crystal	symmetry	system	theory	remark	result
4H-SiC	P63mc	F on C's site next to Sc on Si's site, 4H polytype, charge -1, spin 1/2, on the hexagonal site of Si and the quasi-cubic site of C, about Cs symmetry, nucleus: F with 1 Si at 1.61 Å and 1 Sc at 2.02 Å, part of the defect, 2.02 Å from the atom with the most spin	PBEsol on HSE06 geometries	-	site spin magnetisation (Voronoi-cell integration) 0.049 electrons
m-hafnia	-	complex formed by an O vacancy and W on the Hf site, charge -1, spin 3/2, on the O site with 3 Hf at a mean 2.08 Å, about C1 symmetry, nucleus: Hf with 7 O at 2.05 to 2.25 Å, 3.31 Å from the atom with the most spin	DD-PBE0 on HSE06 geometries	-	site spin magnetisation (Voronoi-cell integration) 0.015 electrons
monoclinic ZrO2	P21/c	Nb on Zr's site next to interstitial F, charge +1, spin 1/2, about C1 symmetry, nucleus: Nb with 7 O at 1.91 to 2.33 Å, part of the defect, 3.91 Å from the atom with the most spin	PBEsol on HSE06 geometries	a lower, rearranged state exists	site spin magnetisation (Voronoi-cell integration) 0.000 electrons
HZO	Pc	complex formed by Si on the Hf site and N on the O site, polar orthorhombic phase, Hf and Zr in alternate (001) planes, charge 0, spin 1/2, on the O site with 2 Hf and 1 Zr at a mean 2.11 Å, about C1 symmetry, nucleus: Hf with 6 O at 2.10 to 2.22 Å and 1 N at 2.25 Å, 2.25 Å from the atom with the most spin	HSE06	this charge is never the stable one	site spin magnetisation (Voronoi-cell integration) -0.004 electrons; s contribution to the site's PAW-sphere spin magnetisation -0.001 electrons; p contribution to the site's PAW-sphere spin magnetisation -0.001 electrons; atomic d spin population ρd (PAW sphere) -0.005 electrons
alpha-Al2O3	R-3c	Mg on Al's site next to Zr on Al's site, charge +1, spin 1/2, about C1 symmetry, nucleus: Al with 6 O at 1.85 to 1.95 Å, 3.28 Å from the atom with the most spin	r2SCAN on HSE06 geometries	-	site spin magnetisation (Voronoi-cell integration) -0.001 electrons
rutile tin dioxide	P4₂/mnm	Co on the Sn site, charge 0, spin 1/2, about D2h symmetry, nucleus: Sn with 6 O at 2.06 to 2.07 Å, 5.74 Å from the atom with the most spin, mean of 8 alike	HSE06	-	site spin magnetisation (Voronoi-cell integration) 0.000 electrons
diamond cubic Si	Fd-3m	Au on Si's site next to interstitial vanadium (V, which isn't a vacancy), charge -1, spin 3/2, about C3v symmetry, nucleus: Si with 4 Si at 2.36 to 2.43 Å and 1 V at 2.72 Å, 2.72 Å from the atom with the most spin, mean of 3 alike	r2SCAN on HSE06 geometries	sensitive to the k-mesh	site spin magnetisation (Voronoi-cell integration) 0.085 electrons
zircon-type hafnium silicate	-	complex formed by an O vacancy and Y on the Hf site, charge 0, spin 1/2, about Cs symmetry, nucleus: Hf with 7 O at 2.06 to 2.24 Å, 3.14 Å from the atom with the most spin	r2SCAN on HSE06 geometries	this charge is never the stable one	site spin magnetisation (Voronoi-cell integration) 0.038 electrons
3C-gallium phosphide	-	complex formed by a P vacancy and Si on the Ga site, charge +1, spin 1/2, about Cs symmetry, nucleus: Ga with 4 P at 2.35 to 2.39 Å, 3.9 Å from the atom with the most spin	DD-PBE0 on HSE06 geometries	this charge is never the stable one	site spin magnetisation (Voronoi-cell integration) 0.020 electrons